First-principles data

With DFT (PBE), we obtain for fluorite-type CoSi<sub>2</sub> (ε_[111] = +2.4%, uniaxial) a near-Fermi-level density of states (DOS, window half-width ≈ 0.2 eV) of 0.359 states/eV per atom, a Fermi-surface average of v<sub>F</sub> of 7.184 10⁵ m/s, an energy relative to the unstrained structure of 5.141 meV atom⁻¹ and a uniaxial stress (tension positive) of 5.108 GPa.

With DFT (PBEsol), we obtain for AlCu in P4/mmm (-0.75% uniaxial strain along [110]) a near-Fermi-level density of states (DOS, window half-width ≈ 0.2 eV) of 0.329 states/eV per atom, a Fermi-surface average of v<sub>F</sub> of 9.381 10⁵ m/s, an energy relative to the unstrained structure of 0.450 meV atom⁻¹ and a uniaxial stress (tension positive) of -1.174 GPa.

With DFT-LDA, we obtain for Ge2SbGaTe5 in P3m1 (+3% biaxial strain in the (0001) plane) (remark: doubtful) a near-Fermi-level density of states (DOS, window half-width ≈ 0.2 eV) of 0.185 states/eV per atom.

With DFT (PBE), we obtain for HfTa4C5 in C2/m (-2.4% uniaxial strain along [010], other dimensions held) a near-Fermi-level density of states (DOS, window half-width ≈ 0.2 eV) of 0.266 states/eV per atom.

Calculations on ZrTiN<sub>2</sub> in R-3m (fixed ZrMoN<sub>2</sub> cell) with DFT (PBEsol) yield a near-Fermi-level density of states (DOS, window half-width ≈ 0.2 eV) of 0.396 states/eV per atom and a Fermi-surface average of v<sub>F</sub> of 6.576 10⁵ m/s.

Calculations on RuNiTi2 in P4/mmm (at 6 GPa) with revPBE yield a near-Fermi-level density of states (DOS, window half-width ≈ 0.2 eV) of 1.022 states/eV per atom.

With DFT (PBE), we obtain for AgAsSe2 in R-3m a near-Fermi-level density of states (DOS, window half-width ≈ 0.2 eV) of 0.147 states/eV per atom.

Calculations on Mg<sub>4</sub>PbP<sub>2</sub>Sb<sub>2</sub> in P4/mmm (fixed Mg<sub>4</sub>PbP<sub>2</sub>As<sub>2</sub> cell) with r2SCAN meta-GGA yield a near-Fermi-level density of states (DOS, window half-width ≈ 0.2 eV) of 0.518 states/eV per atom.

With r2SCAN meta-GGA, we obtain for CuSn in Pm-3m a near-Fermi-level density of states (DOS, window half-width ≈ 0.2 eV) of 0.378 states/eV per atom and a Fermi-surface average of v<sub>F</sub> of 13.45 10⁵ m/s.

Calculations on ZrTaN<sub>2</sub> in P-6m2 with DFT (PBEsol) yield a near-Fermi-level density of states (DOS, window half-width ≈ 0.2 eV) of 0.352 states/eV per atom and a Fermi-surface average of v<sub>F</sub> of 4.631 10⁵ m/s.

With DFT (PBEsol), we obtain for ZrHf<sub>4</sub>N<sub>5</sub> in Immm a near-Fermi-level density of states (DOS, window half-width ≈ 0.2 eV) of 0.287 states/eV per atom.

Calculations on TaIrCo<sub>2</sub> in P4/mmm (external pressure of 5 GPa) with PBEsol+SOC yield a near-Fermi-level density of states (DOS, window half-width ≈ 0.2 eV) of 0.786 states/eV per atom and a Fermi-surface average of v<sub>F</sub> of 3.120 10⁵ m/s.

Calculations on Ag<sub>6</sub>SbBi in P-6m2 with DFT (PBE) (remark: doubtful) yield a near-Fermi-level density of states (DOS, window half-width ≈ 0.2 eV) of 0.224 states/eV per atom.

With WC, we obtain for TaN in P6<sub>3</sub>/mmc a near-Fermi-level density of states (DOS, window half-width ≈ 0.2 eV) of 0.254 states/eV per atom.

Calculations on CoNiIn in P3m1 (fixed CoNiGe cell) with DFT (PBEsol) yield a near-Fermi-level density of states (DOS, window half-width ≈ 0.2 eV) of 0.934 states/eV per atom.

Calculations on Ni<sub>2</sub>IrCuAl<sub>2</sub> in P-4m2 with DFT (PBE) yield a near-Fermi-level density of states (DOS, window half-width ≈ 0.2 eV) of 0.741 states/eV per atom.

With DFT (PBEsol), we obtain for Ta<sub>3</sub>MoVC<sub>5</sub> in R3m (ε<sub>biax</sub> = +0.5% in the (11-20) plane) a near-Fermi-level density of states (DOS, window half-width ≈ 0.2 eV) of 0.449 states/eV per atom.

Calculations on GaTlSe<sub>2</sub> in R-3m with DFT (PBEsol) yield a near-Fermi-level density of states (DOS, window half-width ≈ 0.2 eV) of 0.089 states/eV per atom.

With AM05, we obtain for PtAu2NiSi4 in Pm a near-Fermi-level density of states (DOS, window half-width ≈ 0.2 eV) of 0.288 states/eV per atom.

With DFT (PBEsol), we obtain for Li2Ag3In3 in Cm (+3% biaxial strain in the (001) plane, other dimensions held) (remark: doubtful: the k-mesh, or the interpolation on it, may be too coarse) a near-Fermi-level density of states (DOS, window half-width ≈ 0.2 eV) of 0.325 states/eV per atom.

With optB88-vdW, we obtain for LaFeAl2O6 in P4/mmm (remark: doubtful) a near-Fermi-level density of states (DOS, window half-width ≈ 0.2 eV) of 0.142 states/eV per atom and a degree of spin polarisation around E<sub>F</sub> of -85.03 %.

With DFT-LDA, we obtain for Ti<sub>2</sub>VMoN<sub>2</sub> in Imm2 (ε_[010] = +2%, uniaxial) a near-Fermi-level density of states (DOS, window half-width ≈ 0.2 eV) of 0.709 states/eV per atom, an energy relative to the unstrained structure of 5.167 meV atom⁻¹ and a uniaxial stress (tension positive) of 7.605 GPa.

With r2SCAN+rVV10, we obtain for Nd2NiO4 in I4/mmm (remark: not the ground state; doubtful) a near-Fermi-level density of states (DOS, window half-width ≈ 0.2 eV) of 0.273 states/eV per atom and a degree of spin polarisation around E<sub>F</sub> of 99.99 %.

With WC, we obtain for MoTiTe<sub>4</sub> in P4/mmm (ε<sub>biax</sub> = -0.75% in the (001) plane) a near-Fermi-level density of states (DOS, window half-width ≈ 0.2 eV) of 1.141 states/eV per atom, a degree of spin polarisation around E<sub>F</sub> of 1.56 % and a maximum atom-resolved spin moment of 1.225 μB.

With r2SCAN meta-GGA, we obtain for Hf<sub>3</sub>ZrTiN<sub>5</sub> in Imm2 (ε<sub>biax</sub> = -1.5% in the (001) plane) a near-Fermi-level density of states (DOS, window half-width ≈ 0.2 eV) of 0.314 states/eV per atom, an energy relative to the unstrained structure of 9.243 meV atom⁻¹ and an average in-plane normal stress (+ tensile, − compressive) of -8.852 GPa.

With RPBE, we obtain for In<sub>4</sub>AlPSb<sub>4</sub> in P4mm (external pressure of 2 GPa) a near-Fermi-level density of states (DOS, window half-width ≈ 0.2 eV) of 0.422 states/eV per atom.

Calculations on BaCuTiO4 in I4mm (at 8 GPa) with DFT (PBEsol) yield a near-Fermi-level density of states (DOS, window half-width ≈ 0.2 eV) of 0.091 states/eV per atom.

Calculations on PbNi<sub>2</sub>O<sub>3</sub> in Cmmm with r2SCAN meta-GGA yield a near-Fermi-level density of states (DOS, window half-width ≈ 0.2 eV) of 0.380 states/eV per atom, a degree of spin polarisation around E<sub>F</sub> of -31.68 % and a maximum atom-resolved spin moment of 0.612 μB.

Calculations on Sb<sub>2</sub>S<sub>2</sub>Te in I4/mmm (external pressure of 3 GPa) with PBE+D3 (remark: doubtful) yield a near-Fermi-level density of states (DOS, window half-width ≈ 0.2 eV) of 0.128 states/eV per atom.

Calculations on In in Fm-3m with DFT-LDA yield a near-Fermi-level density of states (DOS, window half-width ≈ 0.2 eV) of 0.451 states/eV per atom, a Fermi-surface average of v<sub>F</sub> of 14.67 10⁵ m/s, a C<sub>11</sub> of 49.55 GPa, a C<sub>12</sub> of 52.23 GPa and a C<sub>44</sub> of 10.26 GPa.

Calculations on Cu<sub>2</sub>SeTe in P-6m2 with DFT (PBEsol) yield a near-Fermi-level density of states (DOS, window half-width ≈ 0.2 eV) of 0.564 states/eV per atom and a Fermi-surface average of v<sub>F</sub> of 6.238 10⁵ m/s.

With vdW-DF-cx, we obtain for HfWMo2N4 in P2/m (+1.5% biaxial strain in the (100) plane, other dimensions held) a near-Fermi-level density of states (DOS, window half-width ≈ 0.2 eV) of 0.457 states/eV per atom.